First-principles data

Within HSE, the point defect Pd_Zr in monoclinic zirconium(IV) oxide (#14) (charge +2, spin 1, about C1 symmetry, nucleus: Zr with 7 O at 2.03 to 2.33 Å, 2.33 Å from the atom with the most spin) (remark: not checked against measurements; a lower, rearranged state exists) is found to have a CQ(⁹¹Zr) of -48.3 MHz and a η of 0.25.